Computed values

- hydroxylated α-cristobalite SiO2(101) (single silanols, 4.9 OH/nm²), reaction O-H* + SiH2Me2 → O-SiHMe2* + H2 (first ligand exchange), computational cell spanning 1.63 nm^2: r²SCAN+rVV10 highest occupied level of the slab (before the step, relative to vacuum) -8.31 eV, lowest unoccupied level of the slab (before the step, relative to vacuum) -1.59 eV, change in the cell's outward dipole (at the transition state, from the surface before the step) 0.19 e Å